Calculated properties

Calculations on one H2O molecule on free-standing monolayer h-BN with a triangular nine-atom hole (six B and three N) whose 9 rim atoms each carry one H (in its well within the opening) with HSE06-D3(BJ) on r2SCAN+rVV10 geometries yield a calculated occupied–unoccupied gap at the Brillouin-zone centre (96-atom periodic sheet) of 5.23 eV.